SiO2/Si(110) interface, Si atom (bonded to 2 H at 1.48 to 1.50 Å and 2 Si at 2.33 to 2.34 Å; bonded to the added H; 0.1 Å into the Si from the interface) at interstitial H (charge -1; 1.3 Å into the amorphous SiO2 from the interface) in a stack by PBEsol ΔSCF on HSE06 geometries (remark: atoms' shifts narrowly missed their lab check; one small model of the interface; the frozen core made Si's shifts 12% too large in test molecules) → Si 2p BE shift (zero at the mean line inside defect-free Si) -0.45 eV, initial-state component of the Si 2p binding-energy shift, referenced to the average peak position inside the pristine silicon -0.96 eV, Si 2p XPS shift, screening part (ref. average peak position inside defect-free silicon) 0.51 eV